DFT results

compound; symmetry; functional; enthalpy of formation [eV per atom]
BiAgSeS; P3m1; r²SCAN; -0.31
ScAgNiSn; F4̄3m; WC; -0.42
KAg2Cl3; Immm; r²SCAN; -1.16
K₂PdClBr₃; Amm2; r2SCAN+SOC; -1.49